DFT results

ordered AlAs<sub>0.75</sub>Sb<sub>0.25</sub> (Cm) by GW (G0W0@PBE) => calculated E<sub>g</sub>^dir 1.811 eV
rhombohedral ordered In0.5Ga0.5AlS3 (R3) by HSE06@PBE => calculated E<sub>g</sub>^dir 2.381 eV
ordered Al<sub>0.5</sub>In<sub>0.5</sub>N (R-3m), uniaxially strained by +1.5% along [0001] by SCAN => calculated E<sub>g</sub>^dir 2.613 eV [lab value: Al0.5In0.5N (alloy, wurtzite, P63mc): optical gap = 2.56 eV (film, sputtered on sapphire, degenerate n-type 10^20-10^21 cm-3, Burstein-Moss shifted)]
BeZn<sub>2</sub>S<sub>2</sub>Se (P3m1) by DFT-r2SCAN => calculated E<sub>g</sub>^dir 2.578 eV
LaYSc<sub>2</sub>O<sub>6</sub> (R3) by DFT-HSE06 => calculated E<sub>g</sub>^dir 5.884 eV
LuBiAl<sub>2</sub>O<sub>6</sub> (P4/mmm), with the lattice vectors of LaBiAl<sub>2</sub>O<sub>6</sub> by DFT-HSE06 => calculated E<sub>g</sub>^dir 3.912 eV
ordered Hf<sub>0.25</sub>Ti<sub>0.75</sub>O<sub>2</sub> (Cm) by DFT-PBEsol => calculated E<sub>g</sub>^dir 2.610 eV
Hf<sub>2</sub>N<sub>2</sub>S (P-3m1) by HSE06@PBE => calculated E<sub>g</sub>^dir 3.103 eV